Simulation summary

FePt2 (space group P-3m1) / PET-OMat-S (machine-learned potential) / volume: 14.6 Å³ per atom